DFT results

Li2Ga(010) surface [Cmcm], 9.4 Å thin film
functional: LDA
work function Φ: 3.62 eV

Ca4Cl5F3 [P-43m]
functional: PBEsol
mass per unit volume: 2.657 g/cc
average nearest-neighbour interatomic distance: 2.691 Å
a-axis lattice constant: 6.271 Å
average distance d_avg from F to the 4 nearest atoms: 2.692 Å
average distance d_avg from Cl to the 4 nearest atoms: 2.731 Å

cubic CsO4Cl(110) surface [F-43m], 8.6 Å thin film
functional: PBE+D3(BJ)
remark: doubtful: the cell's symmetry or starting geometry may have kept it from a lower structure
valence band maximum below the vacuum level: 6.49 eV

selenium [P3_121]
functional: PET-OMat-S+D3(BJ) (machine-learned potential)
isotropic shear modulus μ (Hill approximation): 15.01 GPa
Young's modulus E in the Hill approximation: 37.57 GPa
C11: 34.93 GPa
C12: 10.30 GPa
C13: 22.41 GPa
C33: 70.67 GPa
expt.: shear modulus 6.46 GPa (gray), Young's modulus 23.4 GPa (hexagonal, isotropic average of single-crystal elastic constants, ultrasonics), C11 18.7 GPa (hexagonal, single crystal, 300 K), C12 7.1 GPa (hexagonal, single crystal, 300 K), C13 26.2 GPa (hexagonal, single crystal, 300 K), C33 74.1 GPa (hexagonal, single crystal, 300 K)

Pb3Sn2SSe4(11-20) surface [R3m], 8.5 Å thin film
functional: HSE06
calculated smallest direct gap: 1.566 eV

Sn2SiGeSe2S6, sheet
functional: MACE-MPA-0 (machine-learned potential)
heat of formation: -0.32 eV atom⁻¹

CsRbKCrF6 [F-43m]
functional: r2SCAN
volume per atom: 17.6 Å³/atom

Hf3SnZr4S16 [C2/m]
functional: LDA
remark: doubtful: the gap is so narrow that the bands may be inverted
directionally averaged hole effective mass (harmonic mean): 0.589 m_0